polar orthorhombic (Pca21) Hf0.5Zr0.5O2 with Ba on 6.25% of the cation sites and compensating vacancies on 3.12% of the O sites, (111) film at +2% biaxial strain, one quasi-random Hf15Zr15Ba2O62 cell, uniform polarization reversal through the tetragonal structure; HSE06 on r2SCAN+rVV10 geometries (remark: not checked against measurements; the polar phase is strongly distorted; the tetragonal structure is distorted; the reversed state isn't stable); activation energy to reach the tetragonal phase: 18.5 meV per formula unit
polar orthorhombic Hf0.5Zr0.5O2 (space group Pca2_1) with 12.5% of the cations replaced by Al and 6.25% by W, fully relaxed, one Hf13Zr13Al4W2O64 SQS, uniform switching through the tetragonal P4_2/nmc structure; HSE06 on r2SCAN+rVV10 geometries (remark: not checked against measurements; the tetragonal structure is distorted; the reversed state isn't stable); activation energy to reach the tetragonal phase: 4.8 meV per formula unit